DFT results

Within DFT (r2SCAN), MgRh3In2 (space group P4/mmm) is found to have a density of states within about 0.2 eV of the Fermi energy of 0.236 states/eV per atom.